Computed values

wurtzite gallium mononitride, N–B complex (N<sub>i</sub>–B<sub>Ga</sub>), charge +2, Cs symmetry, local vibrational mode: the highest of 11, shared by the defect's B and N
functional: r2SCAN
harmonic wavenumber: 1341 cm-1
harmonic wavenumber (¹⁵N in place of ¹⁴N at the defect's N): 1317 cm-1
harmonic wavenumber (¹⁰B in place of ¹¹B at the defect's B): 1367 cm-1

α-cristobalite SiO<sub>2</sub>(101) with 4.9 Q³ silanols/nm², Ga atom (in C4H10GaO3; bonded to 2 C, and to O of the surface) of the adsorbed product of the step O-GaEt2* + O3 → O-GaEt(CH2CH2-OOOH)* (earlier: GaEt3 binds at O-H and loses Et as C2H6), coverage 0.61 × 10¹⁴ cm⁻²
functional: r2SCAN+rVV10
remark: the product may have lower forms
bond length Ga-C: 1.96 Å
bond length Ga-O (to the surface): 1.89 Å
height above the adsorbate-free surface's top heavy atom: 1.1 Å